DFT results

TASK gives cubic pyrochlore calcium pyrotantalate a theoretical difference between the minimum direct gap and the fundamental gap with the TASK functional of 0.00 eV.